Simulation summary

When rhombohedral Pt3Te8 (space group R-3) is calculated with OFR2 (remark: doubtful: it includes the strain energy of another functional's geometry), the ΔHf is -0.27 eV atom⁻¹.